Computed values

trigonal Al₆Zn₃La₂ [P31m, No. 157], Zr on the La site (Zr_La), site fraction 1/6 | rev-vdW-DF2 (remark: doubtful: it includes the strain energy of another functional's geometry) | energy of substitution: 1.40 eV
Ba6RhPd2Au [R3], Pt substituting for Rh, 1 in 4 | r2SCAN meta-GGA | energy of substitution: -1.40 eV
Cd3PCl3 [Pm], Zn substituting for Cd (site 2 of 3), 1 in 12 | AM05 (remark: doubtful: it includes the strain energy of another functional's geometry) | energy of substitution: 0.05 eV
cubic SnCaF₆ [Fm3̄m, No. 225], In on the Sn site (In_Sn), site fraction 1/4 | DFT-LDA (remark: doubtful: it includes the strain energy of another functional's geometry) | energy of substitution: 4.35 eV
Co4InSe8 [I-4m2], P substituting for Se (3-fold site), 1 in 16 | r2SCAN-L | energy of substitution: 0.46 eV
LaNiP [P63/mmc], O substituting for P, 1 in 12 | BEEF-vdW | energy of substitution: -0.13 eV
rhombohedral ordered LaTe₀.₇₅S₀.₂₅ [R3̄m, No. 166], Y on the La site (Y_La) (next to 6 Te), site fraction 1/16 | r2SCAN+SOC (remark: doubtful: it includes the strain energy of another functional's geometry) | energy of substitution: 0.56 eV
orthorhombic CdSr₂AsSb [Cmc2₁, No. 36], Se on the Sb site (Se_Sb), site fraction 1/6 | optB88-vdW (remark: doubtful: it includes the strain energy of another functional's geometry) | energy of substitution: -0.80 eV
Ca2TiNi3As4 [C222], Sb substituting for As (site 2 of 3), 1 in 12 | BEEF-vdW (remark: doubtful: it includes the strain energy of another functional's geometry) | energy of substitution: 0.71 eV
MAX-phase GaTi₂C, O on the C site (O_C), site fraction 1/8 | r2SCAN meta-GGA | energy of substitution: -3.53 eV
KLaIn2Cl6 [R3], S substituting for Cl (site 2 of 2), 1 in 18 | PET-OMat-S (machine-learned potential) | energy of substitution: 2.27 eV
rhombohedral ZnCa₃O [R3̄m, No. 166], In on the Zn site (In_Zn), site fraction 1/7 | r2SCAN+rVV10 | energy of substitution: -1.25 eV
orthorhombic Bi₂Ba₂O₇ [Imma, No. 74], As on the Bi site (As_Bi) (site 1 of 2), site fraction 1/8 | r2SCAN meta-GGA | energy of substitution: -0.64 eV
trigonal AgAuF₆ [P312, No. 149], Cu on the Ag site (Cu_Ag), site fraction 1/6 | r2SCAN+D3(BJ)-ATM | energy of substitution: -0.79 eV
orthorhombic CuSbSnS₄ [Imma, No. 74], Ti on the Sn site (Ti_Sn), site fraction 1/4 | DFT-LDA | energy of substitution: -3.24 eV
δ-AuSn [P63/mmc], Ru substituting for Au, 1 in 16 | r2SCAN meta-GGA (remark: doubtful) | energy of substitution: 0.37 eV
hexagonal Hf₃CaN₄ [P6₃/mmc, No. 194], Nb on the Ca site (Nb_Ca), site fraction 1/6 | r2SCAN meta-GGA | energy of substitution: 1.81 eV
InAl5As2Sb4 [P3m1], Si substituting for Sb (site 3 of 4), 1 in 12 | DFT (PBEsol) (remark: doubtful) | energy of substitution: 0.80 eV
monoclinic Al₃Cu₇Ca₂ [P2/m, No. 10], Hg on the Al site (Hg_Al) (next to 2 Al and 6 Cu), site fraction 1/6 | r2SCAN meta-GGA | energy of substitution: 0.56 eV
MgCd5SeTe5 [Pm], S substituting for Te (site 1 of 5), 1 in 10 | PET-OMat-S (machine-learned potential) | energy of substitution: -0.25 eV
HgZnSTe [P2], As substituting for Te (next to 1 Hg and 3 Zn), 1 in 6 | HSE06+D3(BJ) | energy of substitution: 1.45 eV
trigonal In₆Se₅S [P3m1, No. 156], P on the S site (P_S), site fraction 1/4 | PET-OMat-S+D3(BJ) (machine-learned potential) | energy of substitution: 1.59 eV
tetragonal In₂ZnBa₄ [I4/mmm, No. 139], Pb on the In site (Pb_In), site fraction 1/8 | DFT (PBEsol) | energy of substitution: -0.46 eV
orthorhombic ZrIBr₂ [Amm2, No. 38], Te on the I site (Te_I), site fraction 1/8 | r2SCAN+D3(BJ) | energy of substitution: 0.56 eV